formula	space group	case	method	remark	result
wurtzite GaN	P63mc	Li on Ga's site next to interstitial Li, charge -1, Cs symmetry, local vibrational mode: the 5th highest of 9 found about its light atoms, in a phonon gap	DFT-r2SCAN	further local modes may be missing	share of the mode's kinetic energy (on an N 2.38 Å from the defect's Li) 0.02; angle of the motion from the c axis (for the defect's Li with the longer distance to its nearest N) 86 degrees
alpha-quartz SiO$_{2}$	-	substitutional Zr impurity at the Si site adjacent to a H interstitial, charge +1, C1 symmetry, local vibrational mode: the only one, mainly a stretch of O-H	DFT-r2SCAN	-	share of the mode's kinetic energy (on the defect's H) 0.94; share of the mode's kinetic energy (on an O 0.99 Å from the defect's H) 0.06; angle of the motion from the c axis (for the defect's H) 85 degrees
monoclinic HfO$_{2}$	P2$_{1}$/c, monoclinic	substitutional C impurity at the O site adjacent to a substitutional Si impurity at the Hf site, charge +3, at a 3-fold site of O, C1 symmetry, local vibrational mode: the highest of 2, mainly a stretch of O-C	DFT-r2SCAN	-	share of the mode's kinetic energy (on the defect's C) 0.63; share of the mode's kinetic energy (on an O 1.33 Å from the defect's C) 0.32; share of the mode's kinetic energy (on the defect's Si) 0.02
α-Al2O3	R-3c	C on Al's site next to C on Al's site, charge +2, Ci symmetry, local vibrational mode: the 4th highest of 6, shared by the defect's C and C	DFT-r2SCAN	-	share of the mode's kinetic energy (on the other of the defect's two C) 0.38; share of the mode's kinetic energy (on one of the defect's two C) 0.37; share of the mode's kinetic energy (on an O 1.31 Å from the defect's C, the higher in share of 2 such) 0.06; share of the mode's kinetic energy (on an O 1.31 Å from the defect's C, the lower in share of 2 such) 0.06; share of the mode's kinetic energy (on an O 1.32 Å from the defect's C, the higher in share of 2 such) 0.04; share of the mode's kinetic energy (on an O 1.32 Å from the defect's C, the lower in share of 2 such) 0.04
Si	-	substitutional Au adjacent to an O interstitial, charge +1, Cs symmetry, local vibrational mode: the 2nd highest of 2, mostly of atoms other than the defect's O	DFT-r2SCAN	-	share of the mode's kinetic energy (on a Si 1.64 Å from the defect's O) 0.49; share of the mode's kinetic energy (on a Si 1.62 Å from the defect's O) 0.43; share of the mode's kinetic energy (on the defect's O) 0.05
4H-SiC	P63mc	O on C's site next to interstitial H, 4H polytype, charge -1, C1 symmetry, local vibrational mode: the 2nd highest of 4, a bend or wag of H across its bonds to Si and Si	DFT-r2SCAN	-	share of the mode's kinetic energy (on the defect's H) 0.93; share of the mode's kinetic energy (on the defect's O) 0.04; angle of the motion from the c axis (for the defect's H) 19 degrees
β-Si$_{3}$N$_{4}$	-	substitutional Mg impurity at the Si site adjacent to a substitutional P impurity at the Si site, charge 0, C1 symmetry, local vibrational mode: the only one, mainly a stretch of N-P	DFT-r2SCAN	-	share of the mode's kinetic energy (on an N 1.57 Å from the defect's P) 0.70; share of the mode's kinetic energy (on the defect's P) 0.15